Computed values

We ran r2SCAN+rVV10 on a polar o-phase (Pca21) HfO2 (111) film with 5 layers of metal ions and vacuum on both sides (1 by 2 cell, polar axis c, positive face takes up 3 OH⁻ and negative face an equal number of H⁺ per 90 Å² cell) (remark: not checked against measurements; includes the effect of the field from its faces' net charge) and found that its excess normal force per unit width per face along the 7.11 Å cell edge (positive in tension) is 4.88 N/m and its excess shear stress per face along the 7.11 Å cell edge (absolute value) is 0.25 N/m.